First-principles data

A vacancy on the Si sublattice (VSi) in Mo3Si (space group Pm-3n) was studied in r2SCAN meta-GGA, where its defect relaxation volume (216-site supercell) equals -4.2 Å3 and its shortest vacancy–Mo distance equals 2.70 angstrom.
A C interstitial (C_i) in WC-type NTa (in the lowest form on its migration path) was studied in r2SCAN meta-GGA (remark: a rival form or path lies close; not checked against measurements), where its relaxation volume equals 12.7 Å3.
A Re substitutional (ReTi) in α-Ti was studied in r2SCAN meta-GGA (remark: the same calculation in PBEsol missed its lab check), where its relaxation volume equals -4.2 Å3, its strain derivative of the formation energy under tensile biaxial strain in the (001) plane equals 23 meV/%, its strain derivative of the defect formation energy for uniaxial stress along [100] (tensile strain positive), minimum over defect orientations equals -87 meV/% and its strain derivative of the defect formation energy for uniaxial stress along [100] (tensile strain positive), maximum over defect orientations equals 54 meV/%.
Within r2SCAN meta-GGA, S on C's site in C (space group Fd-3m) (in its lowest form at each charge) is found to have a charge-state +1 relaxation volume, Fermi level pinned to the valence band edge of 8.2 Å3, a relaxation volume in charge state +1 with the Fermi level at the conduction band minimum of 9.1 Å3, a slope of defect formation energy vs. (001) biaxial tensile strain, charge state +1, Fermi level at VBM of -414 meV/%, a strain derivative of the defect formation energy for uniaxial stress along [110] (tensile strain positive), charge state +1, E_F at the VBM, minimum over defect orientations of -227 meV/% and a max. dE_f/dε over orientations (uniaxial stress ∥ [110], tensile ε > 0, q = +1, E_F = E_VBM) of -181 meV/%.
Within r2SCAN meta-GGA, a Mn interstitial (Mn_i) in cubic In2O3 (in the lowest form on its migration path) (remark: depends on the cell's size; a rival form or path lies close; not checked against measurements) is found to have a charge-state +3 relaxation volume, Fermi level pinned to the valence band edge of 12.8 Å3 and a relaxation volume in charge state +3 with the Fermi level at the conduction band minimum of 29.0 Å3.
Substitutional Mn on the Si site (MnSi) in CoSi2 (space group Fm-3m) was studied in r2SCAN meta-GGA (remark: it's magnetic in only some functionals), where its defect relaxation volume (192-site supercell) equals 2.2 Å3, its nearest defect atom–Co distance equals 2.32 angstrom, its net atomic charge of the Mn defect atom from Bader analysis equals 0.67 e and its on-site magnetic moment of the Mn point defect, component along the net moment of the supercell equals 2.86 Bohr magnetons.
Within DFT (PBEsol), a Na interstitial (Na_i) in hexagonal La2O3 (in the lowest form on its migration path) (remark: not checked against measurements) is found to have a charge-state +1 relaxation volume, Fermi level pinned to the valence band edge of 6.4 Å3 and a relaxation volume in charge state +1 with the Fermi level at the conduction band minimum of 6.7 Å3.
Within DFT (PBEsol), a F interstitial (F_i) in B31 NiSi (in the lowest form on its migration path) (remark: a rival form or path lies close; not checked against measurements) is found to have a relaxation volume of 15.4 Å3.
Within DD-r2SCAN, a vacancy–C defect pair (VO–CO) in m-HfO2 (in its lowest form at each charge) (remark: not checked against measurements) is found to have a charge-state -2 relaxation volume, Fermi level pinned to the valence band edge of 8.5 Å3, a relaxation volume in charge state -2 with the Fermi level at the conduction band minimum of 6.0 Å3, a slope of defect formation energy vs. (001) biaxial tensile strain, charge state -2, Fermi level at VBM of -117 meV/% and a first derivative of the defect formation energy with respect to tensile strain, [100] uniaxial stress, q = -2, Fermi level pinned at the top of the valence band of -148 meV/%.
Within DFT (PBEsol), interstitial F in theta-Al2O3 (space group C2/m) (in the lowest form on its migration path) (remark: not checked against measurements) is found to have a charge-state -1 relaxation volume, Fermi level pinned to the valence band edge of 9.8 Å3 and a relaxation volume in charge state -1 with the Fermi level at the conduction band minimum of 2.6 Å3.
A vacancy on the In sublattice (VIn) in GaInO4Zn (space group P2/m) (with its cations ordered, in its lowest form at each charge) was studied in HSEsol (remark: a doubtful state; not checked against measurements), where its relaxation volume in charge state 0 equals 6.1 Å3.
Within HSE06 hybrid DFT, a F–C defect pair (FO–CSi) in low quartz (O2Si) (in its lowest form at each charge) (remark: not checked against measurements) is found to have a charge-state +1 relaxation volume, Fermi level pinned to the valence band edge of -21.3 Å3, a relaxation volume in charge state +1 with the Fermi level at the conduction band minimum of -4.4 Å3, a slope of defect formation energy vs. (001) biaxial tensile strain, charge state +1, Fermi level at VBM of 88 meV/%, a strain derivative of the defect formation energy for uniaxial stress along [100] (tensile strain positive), charge state +1, E_F at the VBM, minimum over defect orientations of 15 meV/% and a max. dE_f/dε over orientations (uniaxial stress ∥ [100], tensile ε > 0, q = +1, E_F = E_VBM) of 88 meV/%.
Within r2SCAN meta-GGA, a Si interstitial (Si_i) in AlN (in the lowest form on its migration path) (remark: a rival form or path lies close; not checked against measurements) is found to have a relaxation volume in charge state 0 of 22.6 Å3.
Within r2SCAN meta-GGA, interstitial N in Mo (space group Im-3m) (in the lowest form on its migration path) (remark: the same calculation in PBEsol missed its lab check) is found to have a relaxation volume of 7.9 Å3.
Within r2SCAN meta-GGA, a Ga substitutional (GaCu) in Cu (space group Fm-3m) is found to have a defect relaxation volume (216-site supercell) of 2.9 Å3, a nearest defect atom–Cu distance of 2.55 angstrom and a net atomic charge of the Ga defect atom from Bader analysis of 0.27 e.
Within DD-r2SCAN, a N–C defect pair (N_i–C_Si) in Si (in its lowest form at each charge) is found to have a relaxation volume in charge state 0 of -20.2 Å3, a min. slope of formation energy vs. (001) biaxial tensile strain across orientational variants of the defect, charge 0 of 64 meV/%, an upper bound over defect orientations of the formation energy change per unit tensile biaxial strain in the (001) plane, defect charge 0 of 344 meV/%, a rate of change of the formation energy with uniaxial-stress tensile strain along [110], q = 0, lowest value over orientations of 14 meV/% and a rate of change of the formation energy with uniaxial-stress tensile strain along [110], q = 0, highest value over orientations of 225 meV/%.